Calculated properties

When the ligand transfer Cl* + Si(CH3)3(NMe2) → NMe2* + SiCl(CH3)3, which hands NMe2 to a top Hf atom (originally bonded to 4 O and 3 Cl) on chlorinated m-HfO2(-111) with 9.2 Cl/nm² (cell area 1.31 nm²) is calculated with r2SCAN+rVV10 (remark: includes the strain of a crowded layer), the Bader charge on the reacting Hf atom in the transition state is 2.58 e, the Bader charge on the reacting Cl atom in the transition state is -0.70 e, the Bader charge on the reacting Si atom in the transition state is 2.71 e and the Bader charge on the reacting N atom in the transition state is -1.20 e.